[GGA-PBEsol] monoclinic Mg2Hg2PbGe3As8 (C2): formation enthalpy = -0.06 eV per atom
[r²SCAN] (010)-oriented monoclinic La6PAs5 surface (C2/m), 12.9 Å film (remark: doubtful: the gap is so narrow that the bands may be crossed or inverted): calculated band gap = 0.09 eV
[HSE] AuPd2InSn2, (10-10) thin film, about 12 Å thick (on the ordered crystal's own axes), with Pb for the outermost Sn (remark: doubtful: the cells may differ in a second way, such as a distortion that only some of them made, so their differences needn't come from the stated change): DOS near EF (about ±0.2 eV) = 0.260 states/eV per atom
[PET-OMAD-S (machine-learned potential)] tetragonal YHfIr2 (P4/mmm): C44 = 63.12 GPa, polycrystalline Poisson's ratio ν (Hill average) = 0.346, vL (polycrystal) = 3.980 km s⁻¹, shear sound speed (polycrystalline) = 1.933 km s⁻¹, Debye temperature from elastic constants = 245.7 K